We ran DFT-HSE06 on K2HgSnSe4 [I-42m] and found that its theoretical least direct gap is 2.48 eV, its theoretical band gap with spin-orbit coupling is 2.34 eV and its theoretical least direct gap with spin-orbit coupling is 2.34 eV. When K2HgSnSe4 (tetragonal) is measured, the band gap is 2.01 eV.